Simulation summary

cubic TmMg3 (Pm-3m) by DFT-PBE → mass per unit volume 4.04 g/cm³, formation energy with respect to competing phases 11 meV/atom, electronic density of states at the Fermi level N(EF) 0.83 per eV per atom